the reaction MoO2Br2* → MoO2Br* + Br* on Mo(321) precovered with 7.2 CH3 per nm², 1.11 nm² cell / r2SCAN+rVV10//rev-vdW-DF2 (remark: the same calculation in rev-vdW-DF2 missed its lab check on clean surfaces' barriers; the layer rearranges into a higher form than its reference, and a lower one may exist; the search may have missed a lower arrangement of the layer; the clean surface's value is doubtful; further bonds break past the saddle) / ΔΔE_TS (covered − clean, each vs. gas phase): 3.59 eV
4H-SiC (P63mc), C on Si's site next to Ti on Si's site, 4H polytype, charge -1, spin 1/2, on the quasi-cubic site of Si and the quasi-cubic site of Si, about C1 symmetry, nucleus: Ti with 4 C at 2.05 to 2.10 Å, part of the defect and with the most spin / PBEsol on HSE06 geometries (remark: not checked against measurements) / ⁴⁷Ti quadrupolar coupling constant: 30.4 MHz
monoclinic HfO2, Mg-Sn pair (Mg_{Hf}–Sn_{Hf}), charge -2, atom: Mg with 7 O at 2.01 to 2.51 Å, part of the defect / PBEsol ΔSCF on r2SCAN geometries (remark: such values missed their lab check, which had only other elements; the frozen core may make Mg's shifts 10 to 20% too large) / Mg 2p binding energy minus that of magnesium substituting for hafnium in charge state -2: 0.01 eV
clean (110) surface of tantalum, F atom (in F4W; bonded to W) of reacted WF6 (split into F4W (on Ta) and 2 × F (on Ta)), 0.81 nm⁻² coverage / r2SCAN on r2SCAN+rVV10 geometries (remark: other products may be lower) / Q_Bader of F (ground state): -0.64 e / Bader charge of F with the core hole (hole charge included): 0.01 e / Bader electrons gained by the adsorbate upon core-hole creation (overestimates the charge transfer): 0.81
one Ir-for-Si substitution 1.4 Å deep in NiSi2(111) with Si termination / rev-vdW-DF2 (remark: this method missed its lab check on pure metals) / Ir-for-Si substitution energy vs. solid iridium and silicon: 0.19 eV / energy of segregation from the corresponding site 4.6 Å deep to this site (negative if favorable): 0.28 eV
alpha-quartz GeO2 (P3121), S on O's site, net spin 1 μB at charge +1 and 0 μB at charge 0 / HSE (remark: the same atoms are lower as another defect; such values missed their lab check) / spectral width of the emission at T = 0 K (e⁻ capture, initial q = +1): 0.52 eV / emission linewidth at 0 K for hole capture by the 0 charge state: 0.49 eV
pristine (010) facet of β-phase Ga2O3, surface Ga atom (bonded to 3 O, and to O of the adsorbate; 0.1 Å below the adsorbate-free surface's top heavy atom) beside the adsorbed product of the step H2O → OH* + H* (H2O dissociates at a bond to H), 0.73 nm⁻² coverage / r2SCAN+rVV10 (remark: the surface is metastable, as it has a lower form; the product may have lower forms) / shortest Ga–O bond length: 1.80 angstrom / Ga-O bond length (max): 1.89 angstrom / interatomic distance of the Ga-O bond (substrate to adsorbate): 1.89 angstrom
amorphous In-Ga-Zn oxide (In:Ga:Zn = 3:2:1), In atom (bonded to 6 O at 2.12 to 2.25 Å), defect-free, quenched sample 4 / r²SCAN (remark: such values missed their lab check, which had only other elements; a learned potential made the glass) / ¹¹⁵In quadrupolar coupling constant C_Q: -135 MHz / quadrupolar asymmetry parameter η_Q: 0.36
5-fold site on the GaF3(01-12) surface, ligand transfer F* + SiCl4 → Cl* + SiFCl3, which hands Cl to a top Ga atom (originally bonded to 5 F; already with 1 Cl in place of as many F), A = 2.01 nm² per surface cell / ωB97M-V//r2SCAN+rVV10 (remark: not checked against measurements) / energy of adsorption before the reaction step (negative if bound): -0.59 eV
alpha-GaN, Mn-Sn pair (Mn_{Ga}–Sn_{Ga}), charge 0, spin 5/2, about C1 symmetry, nucleus: Mn with 4 N at 2.05 to 2.09 Å, part of the defect and with the most spin / HSE (remark: not checked against measurements) / manganese-55 quadrupolar coupling constant: 16.1 MHz / electric field gradient asymmetry parameter: 0.44
zero-bias junction of FE Hf0.5Zr0.5O2(001) (Pca2_1) with Ti-terminated TiN(111) on both sides, 8 cation planes, ordered alloy model, TiN in the rock-salt structure strained to fit the film, abrupt interfaces with a single polar domain, P counted from cubic fluorite, top-interface first electrode plane with its metal swapped for Nb, polarized away from the top interface / TASK on r2SCAN+rVV10 geometries (remark: not checked against measurements; the film became distorted at an interface; the reference film became distorted at an interface) / shift of the top interface's electron barrier from the unmodified interface's: 0.09 eV
NH4⁺-assisted Si–N cleavage by aqueous HF2⁻ in the Si(CH3)(OH)2-NHSiH3 model of SiCN, with 3 extra water molecules treated explicitly, 1 mol L⁻¹ preassembled etchant, via an associative pathway / B3LYP-D4/C-PCM (remark: this method missed its lab check; ωB97M-V's Si-N barriers are far below those from measured etch rates) / Gibbs free energy increase at 25 °C between the two points that define the ωB97M-V barrier: 68.8 kJ mol⁻¹
IrSi (No. 62), interstitial P atom, P on the Si site with the host atom pushed off it, p(PH3) = p(H2) = 1 bar, assuming no compound formation / PBEsol on rescaled r2SCAN geometries (remark: not checked against measurements; the lowest interstitial has a host atom off its site, which may take a high barrier to reach; in the undisturbed crystal it would dissolve less, bind to vacancies more strongly and perhaps move faster) / log₁₀ solubility of P (P/host atomic ratio) at 100 °C: -25.8 / log₁₀ solubility of P (P/host atomic ratio) at 400 °C: -13.9 / log₁₀ solubility of P (P/host atomic ratio) at 800 °C: -8.3
ZrSi2 (Cmcm), S migration by the interstitial mechanism, at rest S takes a site of Si and pushes that atom out, in the fastest direction, along [100], under 1 bar each of H2S and H2, as if the solution stayed dilute and no compound formed / r2SCAN + harmonic transition-state theory (remark: not checked against measurements; one saddle of the network is mostly a move of host atoms, with an assumed prefactor) / log10 P (permeability in atoms/m/s, T = 100 °C): -40.2 / log10 P (permeability in atoms/m/s, T = 400 °C): -13.5 / log10 P (permeability in atoms/m/s, T = 800 °C): -1.0
a-In-Ga-O (cation ratio In:Ga = 1:1), Ga atom (with a share of the trapped electrons; neighbours O at 1.86, 1.87 and 1.91 Å; nearest metal In at 2.60 Å; 4.75 Å from the defect) at interstitial H (charge -1; as a hydroxyl; nearest metals In at 2.4 Å, Ga at 2.6 Å, In at 2.8 Å, Ga at 3.1 Å and Ga at 3.3 Å) / HSE06 ΔSCF on r2SCAN geometries (remark: not checked against measurements; a learned potential made the glass; metals trap two of the electrons, and in HSE06 such forms are almost never as stable as charge +1; without the cell's charged background, about 0.2 eV higher per unit of positive charge) / Ga 2p BE shift vs. mean Ga BE of the defect-free film: -0.40 eV
otherwise saturated Cl/Si(001)-(2×1) surface, reaction Si2Cl6(g) → Si2Cl5* + Cl* (dissociative adsorption) at the two atoms of one dimer (bare Si and bare Si), lateral cell size 2.36 nm² / RPBE//r2SCAN+rVV10 (remark: r2SCAN+rVV10 missed its lab check on barriers) / activation energy E_a measured from the adsorbed state: 0.66 eV / transition-state energy relative to the separated reactants: 1.12 eV / activation barrier for the reverse reaction: 1.28 eV / overall activation energy (maximum energy increase from any state to any later state): 1.12 eV
the gas-phase dissociation Cu(nacnac)(C2H4) → Cu(C2H4) + nacnac, nacnac: N,N'-dimethyl-2,4-pentanediiminato / ωB97M-V//ωB97X-D3(BJ) (remark: not checked against measurements) / bond dissociation energy D_0: 4.58 eV
one sulfur atom introduced into the amorphous TaN structure, in one cell, at the most stable site, with nearby atoms Ta 2.49, Ta 2.56, Ta 2.56, Ta 2.57, Ta 2.58, N 2.84, N 2.86, Ta 3.13 Å away / r²SCAN (remark: a most stable site has a host atom moved to another place, and a lower one may have been missed; a learned potential made the glass) / Bader atomic charge q(S): -1.14 e / S partial volume (approx.): 10.7 Å3 / greatest distance moved by a host atom (one of the nitrogen atoms): 2.81 angstrom
polar orthorhombic (Pca21) HfO2 with Sc on 6.25% of the cation sites and Mo on 3.12% of the cation sites, stress-free, one quasi-random Hf29Sc2MoO64 cell, uniform polarization reversal with the polar and spacer layers swapping roles / r2SCAN+rVV10 (remark: another path to the same state is lower) / volume per cation site (TS): 35.03 Å3 / computed band-gap energy (at the transition state): 2.56 eV
non-crystalline In–Ga–Zn oxide with [In]:[Ga]:[Zn] = 2:3:1, O atom (bonded to 3 Ga at 1.85 to 2.00 Å), defect-free, melt-quenched sample 4 / r²SCAN (remark: such values missed their lab check; a learned potential made the glass) / oxygen-17 quadrupolar coupling C_Q: 5.87 MHz / quadrupolar asymmetry parameter η_Q: 0.21
non-crystalline In–Ga–Zn oxide with [In]:[Ga]:[Zn] = 1:3:2, O atom (bonded to 1 In, 1 Ga and 2 Zn; 2.78 Å from the defect) at interstitial H (charge -1; as H on metal; nearest metals In at 1.8 Å, In at 2.3 Å, Ga at 2.4 Å, Ga at 2.7 Å and Ga at 3.1 Å) / LAK on r2SCAN geometries (remark: such values missed their lab check; a learned potential made the glass; usually not the lowest form at this charge; includes a lasting rearrangement of the glass; the sign means little, as η is near 1) / oxygen-17 quadrupolar coupling C_Q: -3.39 MHz
hydroxylated α-Al2O3(0001) slab carrying 15.3 bridging OH groups per square nanometer of surface, W atom (in Cl3W; bonded to 3 Cl, and to 3 O of the surface) of the adsorbed product of the step O-H* + O-WCl4* → (O)2WCl3* + HCl (earlier: WCl5 binds at O-H and loses Cl as HCl), 0.73 nm⁻² coverage / PBEsol ΔSCF on r2SCAN+rVV10 geometries (remark: its lab check passed, but had no case like this; its calibration, in a metal, may not carry over; the product may have lower forms; less sure, as electrons probably drifted into a level that the hole pulls down; about the mean of a spin-split line; less sure for a transition metal in a compound) / E_B(W 4f7/2) (adsorbate-free surface E_vac = 0, calibrated to one experimental line): 38.08 eV
α-cristobalite SiO2(101) with 4.9 single silanols per nm², band of the O-H stretch of OH bonded to Si (one mode per cell) at the reacting site before the step O-SiMe3* + Si2Cl6 → O-Si(SiCl3)Cl2* + SiMe3Cl (earlier: SiMe3(NMe2) binds at O-H and loses NMe2 as HNMe2; SiCl3 = trichlorosilyl), 1.6 nm² cell / rev-vdW-DF2 / average length of the bonds undergoing the stretching vibration: 0.974 angstrom
the reaction SiBrCl* → SiCl* + Br* on Sc/Si-terminated ScSi(010) (axes c < a < b) / harmonic transition-state theory on r2SCAN+rVV10//rev-vdW-DF2 (remark: the same calculation in rev-vdW-DF2 missed its lab check on barriers; a bond is so stretched that an adsorbate may be little more than its pieces; the saddle is mainly another motion than the bond's breaking) / log₁₀(k_−1/s⁻¹), reverse step, per site with θ = 1 for each reacting adsorbate, T = 300 °C: 0.2